Ru8Tl8O27 (space group C2) by r²SCAN+U -> shear elastic modulus 66 GPa, Young's modulus E 176 GPa
SnTaLu2C2 (space group P6_3/mmc) by r2SCAN meta-GGA -> total magnetic moment per atom 0.00 μB/atom
AlNb4Sb2 (space group I4/mcm), temperature: 1600 by PET-MAD corrected by r²SCAN, by classical dynamics -> mean linear thermal expansion coefficient from 300 to 1600 K by molecular dynamics with a DFT-corrected potential 9.0 ×10⁻⁶ K⁻¹
beta-SnB4O7 by r2SCAN meta-GGA -> cell volume per atom 8.5 Å^3/atom